DFT results

Crystal  Space group  Method  Volume [Å3/atom]
RhNiTe4  No. 12  r²SCAN+rVV10  23.5
Mg4CsSb3  No. 123  r²SCAN+rVV10  31.7
In2GaNpCl6  R3  r²SCAN+U  32.7
Ir5Mo4Mg  No. 123  r2SCAN  14.8
Au3Ni2La  No. 44  r2SCAN  17.5
WK2CsF6  No. 14  r²SCAN+U  19.5
Fe3Ta2Zr  No. 123  r2SCAN  15.0
LaYSb2O8  I-4  r2SCAN  13.5
pyrite-type MgSe2  -  r2SCAN  22.6
Cu3RhHf8  No. 123  r2SCAN  18.6
Pd8Bi3Te  Cm  r2SCAN  20.2
Sr6AuC2N7  No. 18  r2SCAN  17.7